Simulation summary

Formula & System & Theory & Remark & Quadrupole coupling C_Q of ⁷¹Ga [MHz] \\
\hline
amorphous InGaZnO4 & Ga atom (bonded to 4 O; 3.85 Å from the defect) at an O vacancy (charge 0; the missing O was bonded to 1 In, 2 Ga and 1 Zn; nearest metals Ga at 1.5 Å, Ga at 1.7 Å, Zn at 2.2 Å, In at 2.4 Å and Ga at 3.5 Å) & LAK on r²SCAN geometries & such values missed their lab check; a learned potential made the glass & 27.9 \\